{"compound": "Si(100)-(2×1), with one H on each dimer atom", "system": "gain peak (mostly the symmetric C-H stretch of CH3 bonded to N) in the infrared difference spectrum (after less before, reacting groups only, field normal to the surface, 20 cm-1 line width) of the step Si-H* + Hf(NEtMe)4 → Si-NEtMe* + HfH(NEtMe)3, 1.2 nm² cell", "method": "r²SCAN+rVV10", "remark": "the product may have lower forms", "harmonic vibrational frequency [cm⁻¹]": 2952}